Task: estimate the PBEsol ΔSCF on r2SCAN+rVV10 geometries result for a surface Si atom (bonded to 4 Si, and to Zr of the adsorbate; 1.5 Å below the adsorbate-free surface's top heavy atom) beside reacted ZrCl4 (split into Cl2Zr (on Si) and 2 × Cl (on Si)) on Si(100)-p(2×2) (clean, buckled dimers) (areal coverage of 0.85 per square nanometer) (remark: its lab check passed, but had no case like this; other products may be lower).
Answer: Si 2p3/2 XPS peak position on a binding-energy scale zeroed at the adsorbate-free surface's vacuum level and calibrated with one measured line 104.37 eV and Si 2p3/2 CLS relative to the substrate component 0.03 eV